DFT results

V_O in a-InGaZnO4 (cooling rate 3 K/ps), Fermi level at the conduction band minimum, against ½O2 by HSE06 (remark: a learned potential made the glass; not checked against measurements; some of its traps are shallow in r2SCAN, and may ionise in a larger cell) => standard deviation of the formation energy over sites, charge state 0 0.41 eV